DFT results

According to HSE06 on r2SCAN geometries, a Zn atom (bonded to 4 O; 3.88 Å from the defect) at an O vacancy holding two H (charge +2; as one H on metal and a hydroxyl; the missing O was bonded to 1 Ga and 3 Zn; nearest metals Ga at 1.7 Å, Zn at 2.1 Å, Zn at 2.2 Å, Zn at 2.7 Å and Ga at 3.0 Å) in amorphous phase of In-Ga-Zn-O with 1:3:2 cation stoichiometry (remark: such values missed their lab check; a learned potential made the glass; includes a lasting rearrangement of the glass) has a QCC C_Q for Zn-67 of -28.3 MHz.